Computed values

α-cristobalite SiO₂(101) with a single-silanol density of 4.9 nm⁻², band of the Si-O stretch of OH bonded to Hf and Si (one mode per cell) at the reacting site after the step O-HfI3* + H2O → O-HfI2(OH)* + HI (earlier: HfI4 binds at O-H and loses I as HI), simulation cell of 1.6 nm² by rev-vdW-DF2 (remark: the product may have lower forms) → average length of the bonds undergoing the stretching vibration 1.693 Å